Computed values

| compound | system | method | result |
|---|---|---|---|
| second intermediate in the aqueous cleavage of the Ti-N bond of Ti(OH)3-NHTi(OH)3 (a cluster model of the oxidised surface of a nitride of Ti) by two HF | 3 further explicit waters, etchant at 1 mol/L, its parts already together, a path on which the metal first binds the new group; at this point: with the bond whole and a new group other than water on the metal | B3LYP-D4/C-PCM | Ti-N distance (bond to the leaving group) 2.150 Å |
| transition state of the gas-phase silylation Ti(N(CH3)2)4 + Si2H6 → Ti(N(CH3)2)3(SiH3) + SiH3N(CH3)2 | singlet path | ωB97X-D3(BJ) | Ti-N distance (breaking bond) 2.20 Å; Ti-N Mayer bond order (breaking bond) 0.37; Si-Si distance (breaking bond) 2.59 Å; Si-Si Mayer bond order (breaking bond) 0.58; Ti-Si distance (forming bond) 2.82 Å; Ti-Si Mayer bond order (forming bond) 0.45 |
| gaseous Ti(NMe2)4 | - | PBE0-D3(BJ) | Ti-N distance (centre to ligand) 1.903 Å; intrinsic atomic orbital charge on the central Ti 1.33 e; Bader charge on the central Ti 2.12 e |